RPBE ΔSCF on r2SCAN+rVV10 geometries predicts that a Cl atom (in Cl2Si; bonded to Si, and to Ir of the surface) of reacted Si2Cl6 (split into Cl2Si (on Ir and O), Cl3OSi (with O from the slab, on Ir) and Cl (on Ir)) on p(2×2)-O/Ir(111) (0.25 ML, fcc hollow) (adsorbed at an areal density of 0.98/nm²) (remark: its lab check passed, but had no case like this; other products may be lower) has a core-level Cl 2p3/2 binding energy (from the Fermi level, calibrated to one measured line) of 198.86 eV. r2SCAN ΔSCF on r2SCAN+rVV10 geometries gives a Cl atom (in Cl3Mo; bonded to Mo) of the adsorbed product of the step MoCl4* → MoCl3* + Cl* (earlier: MoCl5 dissociates at its bond to Cl) on bare Co(0001) slab (adsorbed at an areal density of 1.19/nm²) (remark: its lab check passed, but had no case like this; the product may have lower forms) a core-level Cl 2p3/2 binding energy (from the Fermi level, calibrated to one measured line) of 198.26 eV. HSE06 ΔSCF on r2SCAN+rVV10 geometries predicts that a Cl atom (bonded to Si) of intact adsorbed Si(nPr)Cl3 on amorphous Al2O3 with 7.2 OH per nm² (coverage 0.90 per nm²) (remark: its lab check passed, but had no case like this; one small patch, and a learned potential made the glass; the surface is metastable, as it has a lower form; at best metastable, as a reacted form is lower; a bond of the surface opens) has a core-level Cl 2p3/2 binding energy (from the vacuum level of the adsorbate-free surface, calibrated to one measured line) of 204.89 eV. r2SCAN ΔSCF on r2SCAN+rVV10 geometries predicts that a Cl atom (bonded to Si of the surface; one of 3 alike) of reacted GaCl3 (split into Ga (on Si) and 3 × Cl (on Si)) on clean Si(100)-p(2×2) surface with asymmetric dimers (adsorbed at an areal density of 0.85/nm²) (remark: its lab check passed, but had no case like this; other products may be lower) has a core-level Cl 2p3/2 binding energy (from the vacuum level of the adsorbate-free surface, calibrated to one measured line) of 204.11 eV. RPBE ΔSCF on r2SCAN+rVV10 geometries predicts that a Cl atom (bonded to Al, and to Ru of the surface) of intact adsorbed AlMe2Cl on O-precovered Ru(0001) (0.25 ML, hcp sites, 2×2) (adsorbed at an areal density of 0.99/nm²) (remark: its lab check passed, but had no case like this) has a core-level Cl 2p3/2 binding energy (from the Fermi level, calibrated to one measured line) of 198.47 eV. r2SCAN ΔSCF on r2SCAN+rVV10 geometries gives a Cl atom (in C3H7ClSi; bonded to Si; accepting an H bond from O) of the adsorbed product of the step O-H* + O-Si(nPr)Cl2* → (O)2Si(nPr)Cl* + HCl (earlier: Si(nPr)Cl3 binds at O-H and loses Cl as HCl) on amorphous SiO2 with 4.1 OH per nm² (coverage 0.69 per nm²) (remark: its lab check passed, but had no case like this; one small patch, and a learned potential made the glass; the surface is metastable, as it has a lower form; the product may have lower forms) a core-level Cl 2p3/2 binding energy (from the vacuum level of the adsorbate-free surface, calibrated to one measured line) of 206.01 eV. HSE06 ΔSCF on r2SCAN+rVV10 geometries gives a Cl atom (bonded to Mo; one of 2 alike) of intact adsorbed MoOCl4 on hydroxylated m-HfO<sub>2</sub>(-111) with terminal and bridging OH coverages of 2.3 and 2.3 nm⁻² (adsorbed at an areal density of 0.76/nm²) (remark: its lab check passed, but had no case like this; partly dissociated, with a bond stretched by over 18%; a bond of the surface opens; less sure, as electrons probably drifted into a level that the hole pulls down) a core-level Cl 2p3/2 binding energy (from the vacuum level of the adsorbate-free surface, calibrated to one measured line) of 203.72 eV. RPBE ΔSCF on r2SCAN+rVV10 geometries predicts that a Cl atom (bonded to Al and 2 Ru of the surface) of reacted TaCl5 (split into Cl4Ta (on Al and Ru) and Cl (on Al and Ru)) on bare RuAl (110) substrate (adsorbed at an areal density of 1.00/nm²) (remark: its lab check passed, but had no case like this; other products may be lower) has a core-level Cl 2p3/2 binding energy (from the Fermi level, calibrated to one measured line) of 198.93 eV.